Computed values

optB88-vdW//rev-vdW-DF2 gives SiH3 on the Ni/Si-terminated (111) facet of NiSi after preadsorption of 1.3 Cp rings per nm² (1.54 nm² of surface per periodic cell) (remark: the same calculation in rev-vdW-DF2 missed its lab check on clean surfaces) a formation energy referenced to gas-phase SiH4 and H2 of -0.94 eV.

optB88-vdW//rev-vdW-DF2 gives Al(Me-amd)I adsorbed on Al/Rh-terminated RhAl(110) (Me-amd: N,N'-dimethylacetamidinate) (remark: the same calculation in rev-vdW-DF2 missed its lab check; a pose with a barely broken bond is lower; some starts fell apart, so it may be short-lived) a reaction energy of formation from solid aluminum and the gases CH4, NH3, HI and H2 of -0.28 eV.